Compound, Case, Functional, Remark, Result
RuCpEt(CO)2 adsorbed on bare Cu(111), "adsorbed as the whole molecule, 1.14 per square nanometre", vdW-DF2, the same calculation in r2SCAN+rVV10 missed its lab check, adsorption energy (negative if bound) -0.58 eV
SiGe (F-43m) with N on 1.56% of the Ge sites (3.7×10²⁰ cm⁻³), "ordered alloy, periodic array of neutral dopants, at the undoped r2SCAN lattice, site symmetry 3m, no spin-orbit coupling", LAK on r2SCAN geometries, not checked against measurements; the conduction band edge is ill-defined, "doping-induced energy shift of the lowest sublevel of the split minority-spin conduction band minimum -0.167 eV; spectral weight, lowest split CBM level (minority spin) 31 %; ΔE_CBM (doped − undoped, 2nd-lowest sublevel, minority spin) 0.065 eV; minority-spin spectral weight carried by the second-lowest level arising from the splitting of the conduction band minimum (CBM) 39 %; shift on doping of the third-lowest level into which the conduction band edge splits (minority spin) 0.125 eV; spectral weight of the third-lowest level into which the conduction band edge splits (minority spin) 26 %"